Computed values

We ran transition-state theory on r2SCAN+rVV10 on TiCl4 adsorbed on a full inhibitor layer of bis(dimethylamino)dimethylsilane (bound by SiMe2(NMe2)2 + H* → SiC4H12N* + C2H7N; 2.1 per nm²), less one molecule per cell, on a-SiO2 (4.1 OH/nm²) (1.45 nm² surface unit cell, gas-phase pressure of 10 Pa) (remark: not checked against measurements; one patch of a glass that a learned potential made; the reference layer relaxed to a lower form; the slab has a lower form; with estimated vibrations) and found that its log10(θ) at adsorption-desorption equilibrium for the intact molecule, 250 °C, reactions ignored is -7.3. When (cyclopentadienyl)tris(dimethylamido)hafnium adsorbed on a full inhibitor layer of C6H6 (bound by C6H6 → C6H6*; 2.5 per nm²), less one molecule per cell, on bare Ru(0001) surface (1.57 nm² surface unit cell, gas-phase pressure of 10 Pa) is calculated with transition-state theory on rev-vdW-DF2//r2SCAN+rVV10 (remark: not checked against measurements; with estimated vibrations), the log10(θ) at adsorption-desorption equilibrium for the intact molecule, 250 °C, reactions ignored is -5.8. We ran transition-state theory on rev-vdW-DF2//r2SCAN+rVV10 on tricarbonyl(trimethylenemethane)ruthenium adsorbed on a full inhibitor layer of butylamine (bound by BuNH2 → C4H11N*; 1.7 per nm²), less one molecule per cell, on a-Si3N4 slab terminated by NH2 (4.3 nm⁻²) and NH (4.3 nm⁻²) (1.16 nm² surface unit cell, gas-phase pressure of 10 Pa) (remark: not checked against measurements; one patch of a glass that a learned potential made; the slab has a lower form; with estimated vibrations) and found that its log10(θ) at adsorption-desorption equilibrium for the intact molecule, 250 °C, reactions ignored is -8.4. We ran transition-state theory on r2SCAN+rVV10 on benzaldehyde adsorbed on bare W(110) surface (1.13 nm² surface unit cell, gas-phase pressure of 10 Pa) and found that its log10(θ) at adsorption-desorption equilibrium for the intact molecule, 250 °C, reactions ignored is 0.0. When MoO2Cl2 adsorbed on a full inhibitor layer of hexanethiol (bound by HexSH + OH* → C6H13S* + H2O; 4.5 per nm²) on a-Al2O3 (7.2 OH/nm²) (1.11 nm² surface unit cell, gas-phase pressure of 10 Pa) is calculated with transition-state theory on HSE06-D3(BJ)//r2SCAN+rVV10 (remark: not checked against measurements; one patch of a glass that a learned potential made; the slab has a lower form; with estimated vibrations), the log10(θ) at adsorption-desorption equilibrium for the intact molecule, 400 °C, reactions ignored is -8.7. When tetrakis(dimethylamido)zirconium adsorbed on a full inhibitor layer of acetylacetone (enol) (bound by Hacac → C5H7O2* + ½ H2; 2.7 per nm²) on bare Cu(111) surface (1.48 nm² surface unit cell, gas-phase pressure of 10 Pa) is calculated with transition-state theory on optB88-vdW//r2SCAN+rVV10 (remark: not checked against measurements; with estimated vibrations), the log10(θ) at adsorption-desorption equilibrium for the intact molecule, 250 °C, reactions ignored is -7.3.